Calculated properties

With HSE06, we obtain for triclinic KNaCuSi₄O₁₀ (space group P1̄) a computed min. direct gap of 5.01 eV.
Calculations on Sc4Mg3Pt (space group P4/mmm) with r2SCAN yield a volume per atom of 21.6 Å3/atom.
With r2SCAN, we obtain for monoclinic Ba₂AuIn₃ (space group Cm) a μ_0M_s of 0.020 T and a DOS spin polarization at EF of 17 %.
Calculations on tetragonal BaSnTe₂ (space group P4/mmm) with r²SCAN+rVV10 yield a Ba 5p orbital occupancy per atom of 6.0, a centroid of the occupied Ba 5p PDOS (E_VBM = 0) of -12.81 eV, a Sn 5s orbital occupancy per atom of 1.9, a centroid of the occupied Sn 5s PDOS (E_VBM = 0) of -6.14 eV, a Sn 5p orbital occupancy per atom of 1.8 and a Te 5s orbital occupancy per atom of 1.8.
Calculations on tetragonal PaPSe (space group I4/mmm) with r2SCAN yield an occupied Se 4p band centre relative to EF of -3.96 eV.
Calculations on trigonal SrMnSnBr₆ (space group P3̄1c) with r²SCAN+U+rVV10 yield a m*_DOS (electrons) of 1.1 m0, a conduction-band effective DOS at 300 K of 2.8e+19 cm^-3, an energy distance to the next-lowest conduction band with the same spin orientation of 0.30 eV, a mh* of 1.5 m0, a m*_DOS,h of 2.5 m0 and an effective density of states in the valence band at 300 K of 9.7e+19 cm^-3.
With r2SCAN, we obtain for monoclinic NdEr₃S₆ (space group P2₁/m) an average partial charge on neodymium by Bader partitioning of 1.97 e, an average partial charge on erbium by Bader partitioning of 1.98 e and an average partial charge on sulfur by Bader partitioning of -1.32 e.
With r²SCAN+rVV10 shifted to the HSE06 gap, we obtain for hexagonal ZrSe₂ (space group P6₃/mmc) a computed absorption onset energy minus bandgap of 0.88 eV, an absorption threshold for vertical transitions at α = 10 μm⁻¹ of 1.87 eV, an α_direct at λ = 589 nm of 17 per μm and an ideal solar conversion efficiency of a 0.5 micron thick PV cell without phonon-assisted absorption of 7.5 %.
Calculations on triclinic NH₄SmHP₃O₁₀ (space group P1̄) with HSE06 (remark: 4f levels left out) yield a computed bandgap of 7.49 eV.
With r²SCAN+U shifted to the HSE06 gap, we obtain for Na2TiO2F (space group C2/m) a refractive index n for 589 nm light polarised at 8° to the c axis of 1.72, a refractive index nearly perpendicular to (100) at a wavelength of 589 nm of 1.90 and a refractive index n along [010] at λ = 589 nm of 1.97.
Calculations on ScRh2Ge (space group P4/mmm) with r2SCAN yield a Ge 4p orbital occupancy per atom of 2.8 and an occupied Ge 4p band centre relative to EF of -4.44 eV.
Calculations on Ca3Pt3Zn (space group Cmcm) with r2SCAN yield an elastic constant C11 of 123 GPa, an elastic constant C12 of 56.6 GPa, an elastic constant C13 of 58.7 GPa, an elastic constant C22 of 108 GPa, an elastic constant C23 of 63.2 GPa and an elastic constant C33 of 118 GPa.